Simulation summary

DFT-HSE06 run on Ca2Ru3CoGe4 (calcium ruthenium cobalt germanide) in No. 115 finished: density of states within about 0.4 eV of the Fermi energy = 0.342 states/eV per atom
DFT-PBEsol run on BaAg4As2 (barium silver arsenide) in No. 136 finished: K0 = 79 GPa